Calculated properties

PtAl4 (Ccce)
functional: RPBE
DOS near E_F (about ±0.2 eV): 0.382 states/eV per atom

B2NP (R-3m)
functional: PBEsol
DOS near E_F (about ±0.2 eV): 0.248 states/eV per atom
average v_F: 10.07 10⁵ m/s

ordered MnTe0.75Se0.25 (Pm-3m), lattice fixed to that of Ca4Te3Se
functional: LDA
DOS near E_F (about ±0.2 eV): 0.108 states/eV per atom
near-E_F spin polarization: 78.60 %
maximum spin magnetic moment on a single atom: 4.771 μB

MoN2Ru (P3m1)
functional: PBE
DOS near E_F (about ±0.2 eV): 0.671 states/eV per atom